Simulation summary

Calculations on the (11-1) surface plane of NiAsO3 (space group P1) with r2SCAN (remark: may be polar) yield a surface formation energy of 0.85 J/m².

Calculations on MgGa2SnAs4 (space group I-42m) (carriers: electrons) with HSE06 with spin-orbit coupling where it matters, at 300 K yield a m*_DOS,e (HSE06) of 0.08 m_0.